Calculated properties

- titanium manganese selenide TiMnSe4 (space group No. 12): PBEsol+SOC magnetic moment 0.49 μ_B/atom